DFT results

When Ca1 N2 Ti1 (space group I4_1/amd, #141) is calculated with DFT-r2SCAN, the DOS within ~0.2 eV of EF is 0.028 states/eV per atom.
We ran DFT-r2SCAN on Ni2 Sn4 Zn1 (space group R-3m, #166) and found that its DOS within ~0.2 eV of EF is 0.365 states/eV per atom.
When Au2 Bi1 In2 Ni2 Sb1 (space group Pm, #6) (on the lattice of Co2Ni2In2BiSb) is calculated with DFT-r2SCAN, the DOS within ~0.2 eV of EF is 0.401 states/eV per atom.
We ran DFT (LDA) on Ge1 Mn1 Zr1 (space group I4/mmm, #139) and found that its DOS within ~0.2 eV of EF is 0.806 states/eV per atom, its spin polarisation in the vicinity of the Fermi level is 39.25 % and its highest spin moment of any atom is 1.210 Bohr magnetons.